| Formula | Symmetry | System | Method | Remark | Result |
|---|---|---|---|---|---|
| monoclinic hafnium(IV) oxide | P2_1/c, monoclinic | Sn–In defect pair (Sn(Hf)–In(Hf)), charge 0, spin 1/2, about C1 symmetry, nucleus: In with 7 O at 2.10 to 2.38 Å, part of the defect, 2.22 Å from the atom with the most spin | HSE06 | a lower, rearranged state exists; the isotropic part lacks core polarization | ¹¹⁵In HFC tensor principal value closest to zero -61.0 MHz; principal ¹¹⁵In hyperfine coupling constant of intermediate magnitude -61.8 MHz; largest-magnitude principal component of the indium-115 hyperfine interaction -66.4 MHz |
| pristine GaAs(110) | - | surface Ga atom (bonded to 3 As, and to Co of the adsorbate; 0.3 Å below the adsorbate-free surface's top heavy atom) beside intact adsorbed CoCp(CO)2, coverage 0.74 per nm² | r2SCAN ΔSCF on r2SCAN+rVV10 geometries | its lab check passed, but had no case like this; its calibration, in a metal, may not carry over | Ga 2p3/2 BE (vs. E_vac of the adsorbate-free surface, one-point calibration to experiment) 1121.91 eV |
| reaction Ir(cod)(Cp)* → Ir(cyclo[CCH2CH2CHCHCH2CH2CH])(Cp)* + H* on Ir(111) precovered with 7.4 O per nm² | - | 1.61 nm² cell, cod: 1,5-cyclooctadiene | rev-vdW-DF2 | this method missed its lab check on clean surfaces' barriers; the barrier may be too high, as the path starts above the reactants' lowest state | forward barrier E_a,fwd, referenced to the adsorbed reactant 1.44 eV; TS energy shift, covered minus clean surface, gas-referenced 0.79 eV |
| bixbyite diindium trioxide | Ia-3, cubic | Zr–N defect pair (Zr(In)–N(O)), in its lowest form at each charge | DD-r2SCAN | not checked against measurements | V_rel (q = 0) 1.5 Å³; min. slope of formation energy vs. (001) biaxial tensile strain across orientational variants of the defect, charge 0 -28 meV/%; max. slope of formation energy vs. (001) biaxial tensile strain across orientational variants of the defect, charge 0 -9 meV/%; dE_f/dε for uniaxial stress ∥ [110] (ε > 0 in tension, q = 0, min. over orientations) -18 meV/%; strain sensitivity of the defect formation energy under [110] uniaxial tensile stress, signed maximum over orientations (q = 0) -1 meV/% |
| amorphous Ga-Zn-O with Ga:Zn = 1:5 | - | Zn atom (bonded to 4 O; 3.79 Å from the defect) at an O vacancy (charge 0; the missing O was bonded to 1 Ga and 2 Zn; nearest metals Ga at 1.5 Å, Zn at 1.5 Å, Zn at 1.8 Å, Ga at 3.1 Å and Zn at 3.2 Å) | r²SCAN | such values missed their lab check; a learned potential made the glass | ⁶⁷Zn C_Q 22.6 MHz; quadrupolar asymmetry 0.51 |
| *CH3C(CH3)NCHCH → *CH3CCH3 + *CHCHN on the Al-terminated (100) facet of NiAl | - | - | rev-vdW-DF2 | - | stretched N-C bond length in the TS geometry (bond breaking) 2.25 Å; abs(ν_imag) at the TS, rigid slab 282 1/cm; q_Bader(ads) at the TS -2.79 e; change in forward activation energy on including zero-point energy -0.13 eV |
| single O adatom on the Re(0001) surface | - | - | r2SCAN+rVV10 | - | adatom–Re bond length (shortest) at the lowest-barrier diffusion transition state 1.94 Å; transition-state height above the clean surface's topmost atom, for the lowest-barrier hop 1.37 Å; Bader charge in the transition state (TS) of the easiest hop -1.01 e; adatom local spin magnetic moment, magnitude, by Hirshfeld analysis at the saddle of the minimum-barrier hop 0.00 μ_B |
| diamond-cubic germanium | - | Si–N defect pair (Si(Ge)–N(Ge)), at the measured lattice, charge -1, Cs symmetry, local vibrational mode: the 4th highest of 5 | r²SCAN | - | Δω_harm (²⁸Si→³⁰Si at defect Si) -6.2 1/cm; Δω_harm (¹⁴N → ¹⁵N at the defect N) -1.8 1/cm |
| amorphous In-Ga-O with In:Ga = 1:5 | - | Ga atom (bonded to 4 O at 1.78 to 1.94 Å), defect-free, quenched sample 6 | r²SCAN | such values missed their lab check; a learned potential made the glass; the sign means little, as η is near 1 | C_Q (e²qQ/h) of ⁷¹Ga -17.2 MHz; quadrupolar asymmetry 0.91 |
| W_Sn-doped Zn2SnO4 (P4122) at 25% site fraction, 3.1×10²¹ W/cm³ | - | periodic array of neutral dopants, at the undoped r2SCAN lattice, no spin-orbit coupling | HSE06 on r2SCAN geometries | not checked against measurements | computed undoped host band gap 3.228 eV |
| Int2 (SiF3-NHBH2 + H3PO4, Si–N cleavage, SiBN cluster model, aq.) | - | 3 further explicit waters, etchant at 1 mol/L, associative path; at this point: adduct | B3LYP-D4/C-PCM | - | Si–N_LG distance (LG: leaving group) 2.042 Å; Si-O bond length (entering group) 1.649 Å; entering group–reaction centre–leaving group bond angle 85 deg |
| amorphous oxide with a metal composition of In:Ga:Zn = 2:1:2 | - | Ga atom (bonded to 4 O at 1.80 to 1.86 Å), defect-free, quenched sample 6 | r²SCAN | such values missed their lab check; a learned potential made the glass | C_Q (e²qQ/h) of ⁷¹Ga -16.0 MHz; quadrupolar asymmetry 0.82 |
| amorphous oxide with a metal composition of In:Ga:Zn = 1:3:2 | - | Zn atom (bonded to 4 O; to 5 O without the defect; 4.00 Å from the defect) at an O vacancy holding two H (charge 0; as two H on metals; the missing O was bonded to 1 Ga and 3 Zn; nearest metals Zn at 1.7 Å, Zn at 2.0 Å, Ga at 2.3 Å, Zn at 2.9 Å and Ga at 3.2 Å) | r²SCAN | not checked against measurements; a learned potential made the glass; with the core hole its sign may differ | initial-state ΔBE(Zn 1s) vs. the Zn mean in the defect-free film 0.45 eV; Zn 1s BE shift (initial state only, same atom, defective minus pristine) 0.30 eV |
| 4H-SiC | P63mc | C on Si's site next to vanadium (V, which isn't a vacancy) on Si's site, 4H polytype, charge 0, C1 symmetry, atom: the defect's C, with 4 C as neighbours | r²SCAN | - | largest eigenvalue of the on-site force-constant matrix (all other atoms held fixed) 23.2 eV/Å²; middle eigenvalue of the on-site force-constant matrix with all other atoms held fixed 21.0 eV/Å²; minimum principal value of the onsite force-constant tensor Φ_ii (all other atoms clamped) 20.4 eV/Å² |
| cubic diamond (carbon) | - | substitutional Co dopant (Co(C)), net spin 0 μB at charge +1 and 1 μB at charge 0 | HSE06 | such barriers missed their lab check, and real ones can be far lower | Marcus barrier height for hole trapping at the defect with charge 0 2.48 eV |
| Si0.5Ge0.5(100)-(2×1):H surface with one H bonded to each dimer atom | - | one impact of a neutral 25 eV Ar atom, incident along the normal, on a line that passes 0.67 Å from H 1.4 Å above the top and 1.18 Å from Ge at the top, slab at 0 K, at the moment of the greatest force on the projectile | r²SCAN | not checked against measurements; one trajectory, not a mean | E_pot relative to the resting slab plus the isolated projectile 9.56 eV |
| C2H2(ads) on Mo3Si(110) with Si termination and a precoverage of 17.7 Si/nm² | - | 1.35 nm² cell | optB88-vdW//rev-vdW-DF2 | the same calculation in rev-vdW-DF2 missed its lab check on clean surfaces; the search may have missed a lower arrangement of the layer | adsorption energy, with more negative values meaning stronger binding -2.35 eV; weakening of adsorption relative to the clean surface (positive if weaker) -0.14 eV |
| amorphous InGaZnO4 generated with a cooling rate of 3 K/ps | - | O atom (bonded to 2 In, 1 Ga and 1 Zn; 3.94 Å from the defect) at an O vacancy with one H 4.4 Å away (charge +1; as H on metal; the missing O was bonded to 2 Ga and 1 Zn; the metals nearest to the vacant site are Ga at 1.8 Å, Ga at 2.0 Å, Zn at 2.7 Å, Zn at 2.9 Å and Zn at 3.2 Å) | r²SCAN | such values missed their lab check; a learned potential made the glass; the sign means little, as η is near 1 | C_Q(¹⁷O) 2.42 MHz; quadrupolar asymmetry 0.97 |
| amorphous oxide with a metal composition of In:Ga:Zn = 3:2:1 | - | O atom (bonded to 1 In and 2 Ga at 1.85 to 2.27 Å), defect-free, quenched sample 7 | HSE06 on r2SCAN geometries | such values missed their lab check; a learned potential made the glass | C_Q(¹⁷O) 2.93 MHz |
| wurtzite AlN | P63mc | Be on Al's site next to Zn on Al's site, charge +1, spin 3/2, about Cs symmetry, nucleus: Zn with 4 N at 1.91 to 2.17 Å, part of the defect, 5.13 Å from the atom with the most spin | HSE06 | a lower, rearranged state exists; a state with opposed spins is lower; the ground state is unsure; the isotropic part lacks core polarization | a_iso(⁶⁷Zn) -46.0 MHz; Zn-67 anisotropic HFCC A_dip (A∥ = A_iso + 2A_dip) -1.54 MHz |
| C54-type TiSi2(001), clean and reconstructed, after O adsorption at 3.8 nm⁻² | - | 1.57 nm² cell | r2SCAN+rVV10 | a rebuilt layer, which a real surface needn't reach | q_Ti from Bader analysis before modification, averaged over surface Ti that will bond to 1 added O 1.24 e; average Bader charge on surface Ti atoms with 1 added O, after surface modification 1.35 e; mean bond length before surface modification of the Ti–Si and Ti–Ti backbonds that stay unbroken (surface Ti that binds 1 of the added O atoms) 2.661 Å; mean bond length of the unbroken Ti–Si and Ti–Ti backbonds after surface modification (surface Ti bound to 1 of the added O atoms) 2.672 Å |
| rutile titanium(IV) oxide | P4_2/mnm, tetragonal | Tc substituting for Ti (Tc(Ti)), charge -1, spin 1, about D2h symmetry, nucleus: O with 2 Ti at 1.87 to 1.94 Å and 1 Tc at 2.05 Å, 2.05 Å from the atom with the most spin, mean of 4 alike | HSE06 | - | ¹⁷O hyperfine coupling (A_xx + A_yy + A_zz)/3 -0.42 MHz; A_dip(¹⁷O) (A∥ = A_iso + 2A_dip) -2.56 MHz; nuclear quadrupole coupling constant of ¹⁷O -2.63 MHz; η_EFG 0.65; integrated spin magnetization in the atom's Voronoi volume 0.038 electrons; integrated p spin density inside the atomic PAW sphere 0.018 electrons |
| α-aluminum(III) oxide | R-3c, rhombohedral | H substituting for O (H(O)), charge -2, 1 unpaired electron, H relaxed off the site, like an interstitial beside a vacancy, no free-carrier scattering, 1e20 defects/cm³, averaged over directions | r2SCAN + T-matrix and Boltzmann transport | this method missed its lab check on dopants that give free carriers; the defect's scattering is probably a little low; leaves out scattering by the defect's spin or reorientation | lattice thermal conductivity κ_L at 200 K 38.4 W/m·K; lattice thermal conductivity κ_L at 400 K 19.6 W/m·K; lattice thermal conductivity κ_L at 600 K 13.9 W/m·K |
| α-cristobalite SiO2(101) with 4.9 single silanols per nm² | - | band of the antisymmetric C-H stretch of CH3 bonded to Si (6 modes per cell) at the reacting site before the step O-SiMe3* + Si2Cl6 → O-Si(SiCl3)Cl2* + SiMe3Cl (earlier: SiMe3(NMe2) binds at O-H and loses NMe2 as HNMe2; SiCl3 = trichlorosilyl), 1.6 nm² cell | r2SCAN+rVV10 | - | mean length of the bonds involved in the stretch 1.095 Å; Cartesian IFC between the bonded atoms in the bond direction 30.0 eV/Å² |